Calculated properties

compound  symmetry  case  functional  result
Hf3Zr3C4N2  P-3m1  -  vdW-DF2  density of states within about 0.4 eV of the Fermi energy 0.195 states/eV per atom
NbWRuCo5  Pmm2  neutral Nb vacancy, 32-atom cell  HSE06  density of states within about 0.4 eV of the Fermi energy 0.430 states/eV per atom
Au1 Cu2 Zn1  Pmmm  -  WC  density of states within about 0.4 eV of the Fermi energy 0.289 states/eV per atom
Mn3 N1 Pt1  P-4m2  -  PBEsol  density of states within about 0.4 eV of the Fermi energy 0.815 states/eV per atom; largest local magnetic moment (spin contribution) 2.570 μ_B
As4 S3 Sc8  C2/m  -  HSE06  density of states within about 0.4 eV of the Fermi energy 0.335 states/eV per atom
Al2 Cd4 Fe1  C2/m  -  WC  density of states within about 0.4 eV of the Fermi energy 0.509 states/eV per atom; spin polarization near the Fermi level -33.91 %; largest local magnetic moment (spin contribution) 1.426 μ_B
C1 Hf3 Si1  Cmcm  neutral C vacancy, simulation box of 30 atoms  PBEsol  density of states within about 0.4 eV of the Fermi energy 0.563 states/eV per atom
2H-TaSe2  P63/mmc  Pb substituting for Ta, 25% Pb  LDA  density of states within about 0.4 eV of the Fermi energy 0.693 states/eV per atom
Ba2 Ga1 Mg4 Sn3  P-4m2  -  r2SCAN  density of states within about 0.4 eV of the Fermi energy 0.339 states/eV per atom
lacunar spinel Ti4GaS8  -  -  AM05  density of states within about 0.4 eV of the Fermi energy 0.638 states/eV per atom
Ge5 P4 Pd2 Si1  P1  -  PBEsol  density of states within about 0.4 eV of the Fermi energy 0.149 states/eV per atom; ΔE_mix vs. P1 PdSi3P2 and P1 PdGe3P2 15.63 meV per atom
Hf1 Te6 Ti1  P1  -  rVV10  density of states within about 0.4 eV of the Fermi energy 0.384 states/eV per atom; ΔE_mix vs. P21/m HfTe3 and P21/m TiTe3 4.461 meV per atom
A15 tungsten  -  Hf on a lattice site (12-fold site), 1 of 32 replaced  PBEsol  density of states within about 0.4 eV of the Fermi energy 0.474 states/eV per atom
Bi1 In9 Sn2  P4/mmm  neutral In self-interstitial, simulation box of 24 atoms  HSE06  density of states within about 0.4 eV of the Fermi energy 0.418 states/eV per atom
Ag5 Cu2  I4/mmm  Au incorporated on the Ag sublattice (site 3 of 3), 1 of 25 replaced  r2SCAN+D4  density of states within about 0.4 eV of the Fermi energy 0.269 states/eV per atom
A15 triniobium aluminide  Pm-3n  Rh incorporated on the Nb sublattice, 1 of 24 replaced  r2SCAN+SOC  density of states within about 0.4 eV of the Fermi energy 1.045 states/eV per atom
Fe1 Nb3 Zr2  R-3m  Mo incorporated on the Fe sublattice, 1 of 4 replaced  vdW-DF-C09  density of states within about 0.4 eV of the Fermi energy 1.009 states/eV per atom
Ag1 Cu6  I4/mmm  Pt incorporated on the Ag sublattice, 1 of 5 replaced  HSE06  density of states within about 0.4 eV of the Fermi energy 0.220 states/eV per atom
Ni11 Si1 Y1  C2/m  neutral interstitial N atom, simulation box of 26 atoms  r2SCAN  density of states within about 0.4 eV of the Fermi energy 1.008 states/eV per atom; spin polarization near the Fermi level -53.13 %; cell spin magnetic moment 9.583 μ_B; largest local magnetic moment (spin contribution) 0.667 μ_B
Co1 Mo1 Nb1 Ti1  F-43m  -  PBEsol+SOC  density of states within about 0.4 eV of the Fermi energy 0.710 states/eV per atom
Cu2 Ge1 Sb2 Si1 Zr2  P-4m2  neutral Cu-on-Zr antisite, simulation box of 32 atoms  HSE06  density of states within about 0.4 eV of the Fermi energy 0.254 states/eV per atom
Mo1 N4 Ti1 V2  P3m1  Ta incorporated on the Mo sublattice, 1 of 4 replaced  PBEsol  density of states within about 0.4 eV of the Fermi energy 0.430 states/eV per atom
Al3 In1 La2 Pd4  C222  neutral In-on-La antisite, simulation box of 30 atoms  HSE06  density of states within about 0.4 eV of the Fermi energy 0.469 states/eV per atom
Ga3 Ir1 Y2  P6_3/mmc  Ge incorporated on the Ga sublattice, 1 of 18 replaced  BLYP  density of states within about 0.4 eV of the Fermi energy 0.616 states/eV per atom
NpAs2  P4/nmm  neutral As vacancy (5-fold site), 24-atom cell  PBEsol  density of states within about 0.4 eV of the Fermi energy 2.033 states/eV per atom; spin polarization near the Fermi level 81.39 %; cell spin magnetic moment 25.2 μ_B; largest local magnetic moment (spin contribution) 3.050 μ_B
Ag3 Pt1  Pm-3m  Al incorporated on the Ag sublattice, 1 of 24 replaced  HSE06  density of states within about 0.4 eV of the Fermi energy 0.196 states/eV per atom
Mg4GaSn  P4/mmm  -  MS-PBEl  density of states within about 0.4 eV of the Fermi energy 0.337 states/eV per atom
Au1 Nb3  Pm-3n  Ga incorporated on the Au sublattice, 1 of 8 replaced  r2SCAN  density of states within about 0.4 eV of the Fermi energy 1.089 states/eV per atom
Al6 Cu1 Ni3 Pt2  Amm2  neutral Ni-on-Al antisite (next to 6 Al, 2 Cu, 2 Ni and 4 Pt), simulation box of 24 atoms  PBEsol  density of states within about 0.4 eV of the Fermi energy 0.417 states/eV per atom
Al3 Ge1 Pd3 Pt1  R3  -  HSE06  density of states within about 0.4 eV of the Fermi energy 0.215 states/eV per atom
TiMoSeTe3  C2/m  -  LDA  density of states within about 0.4 eV of the Fermi energy 0.698 states/eV per atom
Cu1 Mo4 Nb1 Pt2  P-4m2  -  HSEsol  density of states within about 0.4 eV of the Fermi energy 0.568 states/eV per atom